DFT results

HSE06 on r2SCAN+rVV10 geometries gives a free-standing (100) slab of tetragonal (P42/nmc) ZrO$_2$ with 7 cation layers (indexed on a 3.6 × 3.6 × 5.2 Å cell, bare) (remark: not checked against measurements; the k-mesh can miss a band edge) an electron affinity (from the bulk band edge, mean of both faces) of 1.09 eV. r2SCAN+rVV10 predicts that a vacuum-separated HfO$_2$ (101) slab containing 12 cation planes and constructed from the non-centrosymmetric orthorhombic structure (space group Pca2_1) (polar axis c, bare) (remark: not checked against measurements; it may have no barrier to the lower form; only metastable; the k-mesh can miss a band edge) has an electron affinity (from the bulk band edge, polarization's positive face) of -0.23 eV and an electron affinity (from the bulk band edge, polarization's negative face) of 3.88 eV. one-shot HSE06 on r2SCAN+rVV10 orbitals and geometries gives an M-phase (P21/c) Hf$_{0.5}$Zr$_{0.5}$O$_2$ (001) film with 8 layers of metal ions and vacuum on both sides (Hf and Zr in alternate planes, with 2 × (O replaced by 2 F) on each face per 27 Å² cell) (remark: not checked against measurements; the k-mesh can miss a band edge) an electron affinity (from the bulk band edge, face with the higher vacuum level) of 4.69 eV and an electron affinity (from the bulk band edge, face with the lower vacuum level) of 4.61 eV.